DFT results

- ScNaS2 (P-3m1): DFT-LDA CBM effective mass 0.92 m₀
- BeSnPAs (I212121): DFT (PBEsol) CBM effective mass 0.30 m₀
- Ca3AsBrCl2 (P4/mmm): GAM CBM effective mass 0.46 m₀
- Sn2PbTe2Se (C2): r2SCAN meta-GGA CBM effective mass 0.14 m₀
- NaPbIrH6 (P3m1): r2SCAN meta-GGA CBM effective mass 0.65 m₀
- RbHI2 (I4/mcm): DFT-LDA CBM effective mass 0.29 m₀
- HgSbOSe (C2): r2SCAN meta-GGA CBM effective mass 0.61 m₀
- Cu2Al2Se3Te (C2): OFR2 CBM effective mass 0.14 m₀